{"compound": "beta-LiAl", "space_group": "Fd-3m", "system": "at 8 GPa", "method": "DFT (PBE)", "electronic density of states near the Fermi level (within about 0.2 eV) [states/eV per atom]": 0.160, "mean Fermi speed [10⁵ m/s]": 5.316}
{"compound": "TaNbC2", "space_group": "C2/m", "system": "-0.8% uniaxial strain along [001]", "method": "DFT (r2SCAN)", "electronic density of states near the Fermi level (within about 0.2 eV) [states/eV per atom]": 0.340, "strain energy per atom [meV/atom]": 1.112, "longitudinal stress in uniaxial tension (+) or compression (−) [GPa]": -3.955}